DFT results

| crystal | case | theory | remark | d_min(Ru–Ru) [Å] | longest Ru–Ru bond length [Å] | interatomic distance of the Ru-C bond (substrate to adsorbate) [Å] |
|---|---|---|---|---|---|---|
| 0.25 ML O(hcp)/Ru(0001)-(2×2) | surface Ru atom (bonded to 9 Ru, and to C of the adsorbate; 1.2 Å below the adsorbate-free surface's top heavy atom; one of 2 alike) beside intact adsorbed MgCp2, adsorbate coverage of 0.99 per nm² | r2SCAN+rVV10 | partly dissociated, with a bond stretched by over 18% | 2.60 | 2.73 | 2.57 |